Computed values

β-Ga2O3 (space group C2/m), Cl on O's site next to Zn on Ga's site, charge +1, spin 1/2, on the Ga site with 4 O at a mean 1.84 Å and the O site with 3 Ga at a mean 1.91 Å, about C1 symmetry, nucleus: Ga with 6 O at 1.92 to 2.08 Å, 2.01 Å from the atom with the most spin by DD-PBE0 on HSE06 geometries (remark: the isotropic part lacks core polarization) => A_iso(⁶⁹Ga) -47.8 MHz, axial hyperfine coupling constant b of ⁶⁹Ga (with A∥ = a + 2b) -0.15 MHz
gallium nitride, Al_Ga-Fe_Ga complex, charge 0, spin 5/2, about C1 symmetry, nucleus: Ga with 4 N at 1.95 Å, 3.2 Å from the atom with the most spin by hybrid DFT (HSE06) (remark: the isotropic part lacks core polarization) => A_iso(⁶⁹Ga) 6.38 MHz, axial hyperfine coupling constant b of ⁶⁹Ga (with A∥ = a + 2b) 0.94 MHz